diamond-cubic Ge in Fd-3m, H_i–S_Ge complex, at the measured lattice, charge +1, C3v symmetry by PBEsol (remark: the cell may be too small) -> H–Ge bond length at the defect (64-site supercell, single k-point) 1.544 Å, S–H bond length at the defect (64-site supercell, single k-point) 2.138 Å
surface step AlF* + H* → Al* + HF* on a RuAl(110) surface terminated by both Al and Ru by r2SCAN+rVV10//rev-vdW-DF2 (remark: this method puts whole depositions too far uphill; the slab's lower magnetic state isn't used) -> reaction energy at infinite separation of the adsorbed species 2.53 eV
wurtzite AlN in P63mc, Y_Al–O_N complex, charge -1, C1 but nearly Cs symmetry, atom: the defect's O, with 3 Al and 1 Y as neighbours by PBEsol at r2SCAN's lattice -> highest local vibrational mode (LVM) frequency with only this atom allowed to move 731 cm^-1
bare Ga2O3(010) in its β phase, ordered monolayer of the phosphonic acid C6H7O3P (R-PO(OH)2 → RPO3H* + H*, R = phenyl, H* on a surface anion), 2.91 molecules per nm², 2 per cell by r2SCAN+rVV10 on rev-vdW-DF2 geometries (remark: not checked against measurements; the uncoated surface has a lower, rebuilt form; protons moved, so the layer isn't quite the equation's product; includes a rearrangement of the surface) -> reaction energy per molecule relative to the uncoated surface and gas-phase molecules (negative = favorable) -4.56 eV
Mn-doped GaAs (F-43m, 6.9×10²⁰ cm⁻³, 3.12% of Ga sites substituted), periodic array of neutral dopants, at the undoped r2SCAN lattice, site symmetry -43m, no spin-orbit coupling by r²SCAN (remark: not checked against measurements; the mass is rough, as the band is strongly mixed) -> Fermi-surface band velocity as a fraction of the undoped band's, corrected for folding by the dopant superlattice 0.94
low-cristobalite SiO2 (101) facet terminated by single silanols at 4.9/nm², C atom (in C8H17N2Ni; bonded to 2 N and C) of the adsorbed product of the step O-H* + Ni(iPr-amd)2 → O-Ni(iPr-amd)* + HiPr-amd (iPr-amd = N,N'-diisopropylacetamidinato), coverage 0.61 per nm² by r2SCAN+rVV10 (remark: the product may have lower forms) -> shortest C-N bond distance 1.31 Å, distance from C to its farthest bonded N neighbor 1.35 Å, internuclear distance of the carbon-carbon bond 1.50 Å, z − z(top heavy atom of the adsorbate-free surface) 2.6 Å
hydroxylated monoclinic ZrO2(-111) surface (4.5 bridging OH/nm²), Cl atom (bonded to B, and to Zr of the surface; one of 2 alike) of intact adsorbed BCl3, coverage 0.75 per nm² by r2SCAN+rVV10 (remark: a bond of the surface opens) -> bond distance R(Cl–B) 1.88 Å, r(Cl_ads–Zr_surf) 2.88 Å, z − z(top heavy atom of the adsorbate-free surface) 1.2 Å
cyclo[C(CH2)CCCHCH] adsorbed on Al-terminated D023-ZrAl3(110) by r2SCAN+rVV10//rev-vdW-DF2 (remark: the same calculation in rev-vdW-DF2 missed its lab check) -> energy of formation from CH4(g) and H2(g) 7.52 eV
subsurface interstitial Cl under the Si/Ti-terminated Ti5Si3(0001) surface, 2.1 Cl atoms/nm², most stable site up to 2.15 Å deep by rev-vdW-DF2 (remark: this method missed its lab check on pure metals; run without spin, though it may be magnetic) -> chlorine incorporation energy for μ_Cl = E(HCl) − ½ E(H2) (gas-phase references, negative if exothermic) -0.77 eV, energy relative to adsorbed Cl 2.05 eV
zinc-blende SiC, V_C–P_Si complex, 3C polytype, charge +2, spin 1/2, about C3v symmetry, nucleus: Si with 3 C at 1.84 to 1.86 Å, 3.27 Å from the atom with the most spin, mean of 3 alike by DD-PBE0 on HSE06 geometries -> net unpaired spin inside the atomic Voronoi polyhedron 0.080 electrons
a Ga vacancy near the interface of Al2O3 on Ga-terminated GaAs(001), 3.2 Å into the GaAs from interface 1, the upper cation-terminated (001) face of GaAs against Al2O3, at a site bonded to 4 As by r²SCAN (remark: one site in one model; includes a wider rearrangement of the stack; not converged with the cell's size; the same calculation in HSE06 missed its lab check) -> defect effective U parameter centered on charge state -1 0.06 eV, defect effective U parameter centered on charge state -2 -0.19 eV
amorphous In-Ga-O with In:Ga = 1:2, H atom (of a hydroxyl; nearest O at 0.975 and 2.26 Å; its O has Ga at 1.88 Å (which has 4 O), In at 2.21 Å (5 O)) at interstitial H (charge -1; as a hydroxyl; nearest metals Ga at 2.4 Å, Ga at 2.5 Å, Ga at 2.8 Å, In at 2.9 Å and In at 3.2 Å) by HSE06 on r2SCAN geometries (remark: such values missed their lab check, which had only other elements; a learned potential made the glass; metals trap two of the electrons, and in HSE06 such forms are almost never as stable as charge +1; includes a lasting rearrangement of the glass) -> nuclear quadrupole coupling constant C_Q of ²H 0.268 MHz, EFG tensor asymmetry 0.07
reaction AlH3(N(CH3)3)* → AlH2(N(CH3)3)* + H* on Al-terminated Al3Ta(110) precovered with 7.2 Br per nm², 1.4 nm² cell by harmonic transition-state theory on r2SCAN+rVV10//rev-vdW-DF2 (remark: the same calculation in rev-vdW-DF2 missed its lab check on clean surfaces' barriers; the surface itself rearranges; the layer has a lower arrangement that the search missed; may include a further rebuilding of the surface; may be too fast, as any rise to the separated fragments isn't counted) -> log10(k_1/s⁻¹), forward step, T = 200 °C 4.7, log10(k_1/s⁻¹), forward step, T = 300 °C 5.8, log10(k_1/s⁻¹), forward step, T = 400 °C 6.6
reaction Mo(CH2CHCH2)Cp(CO)2* + O* → MoCp(CO)2* + CH2CH(CH2)O* on Mo(321) precovered with 10.8 O per nm², 1.67 nm² cell by r2SCAN+rVV10//rev-vdW-DF2 (remark: the same calculation in rev-vdW-DF2 missed its lab check on clean surfaces' barriers; an adsorbed state may be short-lived; it may split as it lands; the barrier may be far too high, as the path may not begin at the reactant's lowest pose; the surface itself rearranges; the program warned about an electronic state; the layer rearranges into a higher form than its reference, and a lower one may exist; the path's real top is probably higher; only an estimate, as no saddle converged; further bonds break past the saddle) -> activation energy relative to the separately adsorbed reactants 4.65 eV
bulk CdF2 in Fm-3m, etch reaction CdF2(s) + NH3(g) → CdF2(NH3)(g) by HSE06-D3(BJ)//r2SCAN+rVV10 (remark: only r2SCAN+rVV10 has a lab check's verdict) -> overall reaction energy, normalized per atom removed 2.17 eV
diffusion of the pair of substitutional P and a vacancy on Ni sites along the Σ5 (210)[001] symmetric tilt grain boundary in CsCl-type NiAl by RPBE (remark: not checked against measurements; the defect's lowest form includes an antisite, and might come apart; a path might leave an antisite behind; a lower path may exist) -> migration barrier E_m, [001] direction 0.95 eV, migration barrier E_m, [1-20] direction 2.04 eV, migration barrier along the easiest direction, referenced to bulk -0.87 eV, migration barrier in the easiest direction minus the bulk's, plus the segregation energy -2.31 eV
m-ZrO2(-111) fluorinated to 18.0 F per nm², reaction Zr* + 4 F* + 4 Sn(acac)2(g) → Zr vacancy + Zr(acac)4(g) + 4 SnF(acac)(g) at a top Zr atom (originally bonded to 6 F; already out on the surface, 6.4 Å from its lattice site), in a rebuilt form of the surface, 1.33 nm² cell by r2SCAN+rVV10 (remark: this method missed its lab check on which materials etch; the surface has many rebuilt forms, and lower ones may exist; the surface is metastable, as it has a lower form) -> overall reaction energy, normalized per atom removed 1.69 eV
a single Mn adatom at an A step (with a square microfacet) of Ag(111) by r2SCAN+rVV10 (remark: the adatom is metastable, as it's lower once it enters or rearranges the surface) -> ΔE(terrace → step foot) -0.634 eV
Ni at the coincidence interface of Ru(0001) with N-terminated WC-type TaN(0001), one solute atom per 1.01 nm², matched at 16:13 surface cells, rotated by 13.9°, TaN strained by 2.2% and 2.2% by r²SCAN (remark: not checked against measurements; an idealized interface, with no sites tried inside the TaN; the fracture surfaces are metastable) -> E_seg^FS, solute from a bulk substitutional site in Ru to the TaN fracture surface (negative = binding) -0.35 eV
BiSbTe3 in P2/m, Ti_i center, an ordered alloy, in the growth that favours it most, with chemical potentials relative to the elements of -2.07 eV for Ti by r2SCAN+rVV10 with HSE06 band edges (remark: an unsure finite-size correction; a lower state may be missing; not checked against measurements) -> E_form at the VBM (q = +4) 0.85 eV, E_form at the VBM (q = +3) 0.85 eV, E_form at the VBM (q = +2) 1.15 eV, E_form at the VBM (q = +1) 1.75 eV, E_form at the VBM (q = 0) 2.34 eV, formation energy with the Fermi level at midgap 1.76 eV
alpha-Al2O3 in R-3c, Pd on Al's site, charge -1, spin 1, about C3 symmetry, nucleus: O with 4 Al at 1.82 to 2.01 Å, 4.22 Å from the atom with the most spin, mean of 3 alike by r2SCAN on HSE06 geometries (remark: in a test radical the isotropic part was over 25% off the all-electron value) -> isotropic hyperfine parameter a for ¹⁷O -2.45 MHz, anisotropic ¹⁷O hyperfine coupling constant b (A∥ = a + 2b) -0.55 MHz
a Ga vacancy with added H near the interface of SiO2 on the polar faces of GaN, 3.3 Å into the GaN from interface 1, the Ga face, (0001), of GaN against SiO2 by HSE06 (remark: one site in one model) -> net spin magnetic moment in charge state -2 0.00 μB, shortest bond distance from the H atom, to a neighbouring N, charge state -2 1.028 Å, IAO atomic charge of H for the defect in charge state -2 0.33 e
gaseous SiClBr, name: bromochlorosilylene by binary-encounter-Bethe (BEB) theory on G0W0 levels//ωB97X-D3(BJ) (remark: this method missed its lab check) -> peak value of the total electron ionisation cross-section Q_ion 11.2 Å²
gaseous CoCp(vtms), name: (cyclopentadienyl)(vinyltrimethylsilane)cobalt by G0W0@ωB97X-D3(BJ)//ωB97X-D3(BJ) (remark: not checked against measurements) -> binding energy of the occupied level numbered 7 from the HOMO, degenerate sets counted once 8.8 eV, binding energy of the occupied level numbered 8 from the HOMO, degenerate sets counted once 9.3 eV, binding energy of the occupied level numbered 9 from the HOMO, degenerate sets counted once 9.7 eV, binding energy of the occupied level numbered 10 from the HOMO, degenerate sets counted once 9.8 eV, binding energy of the occupied level numbered 11 from the HOMO, degenerate sets counted once 10.2 eV, binding energy of the occupied level numbered 12 from the HOMO, degenerate sets counted once 10.3 eV
bare Cu(100), O atom (in CO; bonded to C) of the adsorbed product of the step CoCp(CO)2 → Co(C5H5)(CO)* + CO*, coverage 0.99 per nm² by RPBE ΔSCF on r2SCAN+rVV10 geometries (remark: not checked against measurements; the product may have lower forms) -> ΔE_B(O 1s) + Φ(adsorbate-free surface), relative to gaseous (C5H5)Co(CO)2, O bonded to C -3.36 eV
c-In2O3, Bi_In center, charge +1, spin 1/2, on the In site with 6 O at a mean 2.19 Å, about C2 symmetry, nucleus: O with 3 In at 2.17 to 2.26 Å and 1 Bi at 2.23 Å, 2.23 Å from the atom with the most spin, mean of 2 alike by r2SCAN on HSE06 geometries (remark: the sign means little, as η is near 1) -> ¹⁷O quadrupolar coupling constant C_Q -2.50 MHz
m-ZrO2 (-111) slab in vacuum (P21/c, 6 cation layers), with 2 H2O taken up on each face, doped with 1 Si for Zr per 44 Å² cell, dopants in the middle layers by LDA on r2SCAN+rVV10 geometries (remark: not checked against measurements) -> dissolution energy of SiO2 (α-cristobalite) with formation of monoclinic ZrO2 1.932 eV per Si
otherwise H-covered Si(110), reaction GeCl3* + H* → GeCl2* + HCl(g) (elimination from an adsorbed fragment; the group's Cl leaves with the other site's H, and its Ge atom bonds to that site) at two bonded surface atoms (Ge-GeCl3 and Ge-H), 1.25 nm² cell by r2SCAN+rVV10 (remark: the saddle may be that of another motion) -> ΔE_ZPE for the activation barrier -0.06 eV
a-HfO2 on a-In3GaZn2O8, O atom (bonded to 1 H at 1.01 Å, 1 Zn at 1.99 Å and 2 In at 2.21 to 2.29 Å; bonded to the added H; 4.0 Å into the amorphous In3GaZn2O8 from the interface) at interstitial H (charge +1; 3.2 Å into the amorphous In3GaZn2O8 from the interface) in a stack by r2SCAN ΔSCF on HSE06 geometries (remark: atoms' shifts narrowly missed their lab check; one small model of the interface) -> O 1s chemical shift from the average binding energy in the bulk-like region of the amorphous In3GaZn2O8 in the absence of the defect 1.30 eV
slab of hexagonal wurtzite Zn0.67Mg0.33O(0001) in contact on both sides with the Zr-terminated surface of short-circuited ZrB2(0001) electrodes, 8 cation planes thick, ordered alloy with zigzag chains of the rarer cation, AlB2-type ZrB2 strained to fit the film, single domain by r2SCAN+rVV10 (remark: not checked against measurements) -> bulk value of the average out-of-plane cation–anion polar shift 0.61 Å
amorphous multicomponent oxide with In, Ga and Zn cations in a mole ratio of 10:1:1, In atom (with a share of the trapped electrons; neighbours O at 2.14, 2.14, 2.17 and 2.20 Å; nearest metal Ga at 2.76 Å; 1.41 Å from the defect) at an O vacancy (charge 0; the missing O was bonded to 2 In, 1 Ga and 1 Zn; nearest metals In at 1.4 Å, Ga at 1.7 Å, In at 2.5 Å, Zn at 2.6 Å and In at 3.5 Å) by HSE06 ΔSCF on r2SCAN geometries (remark: not checked against measurements; a learned potential made the glass) -> XPS chemical shift ΔE_b of the In 3d level relative to its mean in the defect-free film -0.68 eV
Si dangling bond (backed by three O) with added SH near the interface of SiO2 on Si0.5Ge0.5(001) strained to Si, 3.2 Å into the amorphous SiO2 from interface 2 by HISS (remark: one site in one model; the site was built around H, so may be tight; a lower structure may be missing; its depth differs with its charge; not checked against measurements) -> passivation reaction energy (negative if exothermic) exchanging atoms with orthorhombic S8 and H2 molecules (Fermi level at mid-gap of Si0.5Ge0.5) -2.78 eV, passivation energy ΔE_pass with H2S as precursor and 1/2 H2 as by-product (negative = exothermic), E_F at midgap of Si0.5Ge0.5 -2.28 eV